Calculated properties

| Compound | Symmetry | System | Theory | Remark | Result |
|---|---|---|---|---|---|
| Ta4WRu | - | film with its surfaces parallel to the (110) planes, ≈9 Å thick, Ru → Co substitution at the outermost Ru sites | r²SCAN | doubtful | D(E) averaged from about 0.2 eV below to about 0.2 eV above EF 0.670 states/eV per atom |
| Ti6WIr5 | #65 | (010) slab, film 19.3 angstroms in thickness | SOGGA | - | D(E) averaged from about 0.2 eV below to about 0.2 eV above EF 0.650 states/eV per atom |
| TaCo6Al5 | #65 | (010) slab, film 12.2 angstroms in thickness | HSE | - | D(E) averaged from about 0.2 eV below to about 0.2 eV above EF 0.289 states/eV per atom; near-EF spin polarization 2.78 %; maximum local spin moment 1.435 μ_B |
| BaAgSi | Immm | (100) surface, 6.7 Å film | r²SCAN+SOC | - | D(E) averaged from about 0.2 eV below to about 0.2 eV above EF 0.633 states/eV per atom |
| IrCo2 | #12 | - | DFT-LDA | - | D(E) averaged from about 0.2 eV below to about 0.2 eV above EF 1.458 states/eV per atom; near-EF spin polarization 6.44 %; maximum local spin moment 1.516 μ_B |
| HfTaSi | P4/nmm | (100) surface, 9.5 Å film | DFT-LDA | - | D(E) averaged from about 0.2 eV below to about 0.2 eV above EF 0.822 states/eV per atom |
| Sc3GaO | - | film with its surfaces parallel to the (110) planes, thickness t ≈ 13 Å (ordered-cell indices), Bi substitution at the outermost Sc sites | BEEF-vdW | - | D(E) averaged from about 0.2 eV below to about 0.2 eV above EF 0.458 states/eV per atom |
| Nb2NiAl3 | #194 | (10-10) slab, film 13.3 angstroms in thickness | r²SCAN | - | D(E) averaged from about 0.2 eV below to about 0.2 eV above EF 0.507 states/eV per atom |
| IrCo2NiGa4 | R-3m | (10-10) surface, 4.7 Å film | HSEsol | - | D(E) averaged from about 0.2 eV below to about 0.2 eV above EF 0.230 states/eV per atom; near-EF spin polarization 12.11 %; maximum local spin moment 1.958 μ_B |
| YPt2Al | #194 | (10-10) slab, film 7.5 angstroms in thickness | MVS | doubtful | D(E) averaged from about 0.2 eV below to about 0.2 eV above EF 0.513 states/eV per atom |
| Ti2GaSi3 | #38 | (010) slab, film 5.3 angstroms in thickness | rMS-RPBEl | - | D(E) averaged from about 0.2 eV below to about 0.2 eV above EF 0.879 states/eV per atom |
| NiSbTe | #198 | (001) slab, film 12.5 angstroms in thickness | HSEsol | - | D(E) averaged from about 0.2 eV below to about 0.2 eV above EF 0.334 states/eV per atom |
| Y8Al | I4/mmm | (110) surface, 14.8 Å film | GGA-PBEsol | - | D(E) averaged from about 0.2 eV below to about 0.2 eV above EF 1.660 states/eV per atom |
| V2MoMn | #225 | - | PBEsol+SOC | - | D(E) averaged from about 0.2 eV below to about 0.2 eV above EF 0.604 states/eV per atom |
| TaCoTe2 | #14 | 2D form, 2L | HSEsol | - | D(E) averaged from about 0.2 eV below to about 0.2 eV above EF 0.149 states/eV per atom |
| YAu4 | #12 | (110) slab, film 10.6 angstroms in thickness | GGA-PBEsol | - | D(E) averaged from about 0.2 eV below to about 0.2 eV above EF 0.394 states/eV per atom |